Calculated properties

r²SCAN gives trigonal VNaTeO6 (space group No. 163) an energy above hull of 39 meV/atom, a cohesive energy of 4.56 eV/atom, a density of 4.34 g/cm³ and a formation energy with spin-orbit coupling of -1.767 eV/atom.